Calculated properties

| crystal | symmetry | system | observed | functional | remark | magnetic moment per atom [μB per atom] |
|---|---|---|---|---|---|---|
| SrErAu2Ga2 | P-3m1 | - | - | DFT (r2SCAN) | - | 0.50 |
| Ta3Ti2CN4 | P-6m2 | lattice parameters set to Ta3V2CN4 values | - | vdW-DF2 | - | 0.00 |
| W3TiC4 | P-6m2 | - | - | DFT (r2SCAN) | doubtful: two programs disagree under PBEsol | 0.07 |
| Fe2Co | I4/mmm | at 4 GPa | - | DFT (r2SCAN) | - | 2.46 |
| RuAgO4 | I-4 | - | - | N12-SX | - | 0.17 |
| FeRh2In | Fm-3m | - | - | DFT (PBEsol) | - | 1.06 |
| Ti3PdAg2 | P4/mmm | - | - | r2SCAN+SOC | - | 0.50 |
| NiCu | Pm-3m | - | - | HISS | - | 0.35 |
| NbAgCo3Ni | R3m | ε_biax = -0.75% in the (0001) plane | - | DFT (PBEsol) | - | 0.39 |
| Y3CoNi2 | P4/mmm | - | - | PBEsol+SOC | - | 0.08 |
| RuCoAl | Cmcm | ε_biax = +0.8% in the (001) plane | - | DFT (r2SCAN) | - | 0.91 |
| CsCl-type MnPd | - | ε_biax = +1.2% in the (001) plane | - | DFT (PBEsol) | not the ground state | 2.20 |
| Co3CdN | Pm-3m | - | - | BEEF-vdW | - | 0.68 |
| MnPtO4 | P-1 | - | - | rVV10 | - | 0.00 |
| Pt7Ni2 | P-31m | ε_biax = +1.6% in the (11-20) plane | - | EV93 | - | 0.43 |
| CoPd3 | P4/mmm | ε_biax = -2% in the (001) plane | unstrained CoPd3 (phase not stated): saturation moment per atom = 0.85 μB (extrapolated to 0 K and infinite field, magnetic induction) | hybrid DFT (HSE06) | - | 0.83 |
| BaCrF6 | R-3m | +1% biaxial strain in the (0001) plane | - | MVS | - | 0.25 |
| ScCo2Ag | P4/mmm | - | - | HSE12s | - | 0.63 |
| CrCu2Pd | P4/mmm | lattice parameters set to CrPt2Pd values | - | HSE12 | - | 1.17 |
| VRuTaO6 | P42nm | - | - | hybrid DFT (HSE06) | doubtful | 0.00 |
| MgVI4 | R-3m | ε_[11-20] = +3.6%, uniaxial | - | optB88-vdW+U | - | 0.50 |
| CoNi3Ag2 | P2/m | lattice parameters set to CoNi3Cu2 values | - | AM05 | - | 0.48 |
| iron selenide | P63/mmc | - | - | DFT (PBEsol) | - | 0.83 |
| CoPt2Ni | P2/m | ε_biax = -1.2% in the (001) plane | - | LAK | - | 0.88 |